Simulation summary

Ga2CrN3 (C2/m, No. 12) by DFT-HSE06 → cell volume per atom 9.2 Å³ per atom
BeZn4S3Te2 (R3m, No. 160), -2% biaxial strain in the (10-10) plane by PET-OMat-S (machine-learned potential) → E(ε) − E(0) 5.978 meV per atom, average in-plane normal stress (+ tensile, − compressive) -2.083 GPa
Ca2AuSb (Fm-3m) by M11-L → computed minimum direct band gap 0.834 eV
wurtzite AlN (P63mc) by DFT-HSE06 → computed bandgap 5.62 eV [experiment: band gap 6.2 eV (wurtzite, 298 K)]
AuAgIn4 (P4/mmm, No. 123) by LDA (VWN) → electronic DOS in a window of about ±0.2 eV centered on the Fermi energy 0.352 states/eV per atom
GdGa3O6 (R3), +2.4% uniaxial strain along [0001] by MGGAC → maximum atom-resolved spin moment 6.794 μB
RuNi2Cu (P-6m2, No. 187), +1% biaxial strain in the (11-20) plane, other dimensions held by DFT-PBEsol (remark: without LO-TO splitting) → highest phonon wavenumber at q = 0 (without LO–TO splitting) 273 cm⁻¹
SrPdH6 (R-3m) by MACE-MPA-0 (machine-learned potential) → enthalpy of formation -0.31 eV/atom